Simulation summary

formula	symmetry	theory	shear elastic modulus [GPa]	modulus of elasticity [GPa]	negative ratio of transverse to axial strain	density ρ [g cm⁻³]	bulk modulus −V(∂P/∂V) [GPa]	universal anisotropy
Sr<sub>2</sub>RhO<sub>3</sub>	No. 71	r²SCAN	65.9	166	0.26	6.02	109	0.82
Ca<sub>2</sub>LaNi<sub>6</sub>Zn<sub>9</sub>	No. 191	r²SCAN	40.2	106	0.32	6.88	97.4	0.02
V<sub>3</sub>S	No. 121	r²SCAN	103	267	0.29	6.15	212	0.12
Ba<sub>3</sub>Sr<sub>3</sub>As<sub>2</sub>P<sub>4</sub>	No. 189	r2SCAN+rVV10	24.2	61.4	0.27	4.18	43.9	0.16
Ta<sub>3</sub>PdAl<sub>2</sub>C	No. 227	r²SCAN	144	354	0.23	11.7	216	0.02
Pt8Ge	I4/mmm	r²SCAN	47.7	135	0.41	19.8	255	1.1
Nb4FeNi	P4/mcc	r²SCAN	60.1	163	0.36	8.55	189	0.30
Ag<sub>2</sub>MnF<sub>8</sub>	No. 12	r2SCAN+U	14.5	39.4	0.36	4.86	42.3	7.2
TaNi2B4	Immm	r²SCAN	145	372	0.28	9.45	284	0.68
ZnRu<sub>2</sub>O<sub>6</sub>	No. 150	r²SCAN	110	285	0.29	6.58	225	0.54
Ba<sub>2</sub>MnP<sub>2</sub>	No. 72	r2SCAN+rVV10	21.0	54.7	0.30	4.59	45.4	0.44
ZrNbRh<sub>6</sub>	No. 194	r²SCAN	129	330	0.28	11.2	252	0.10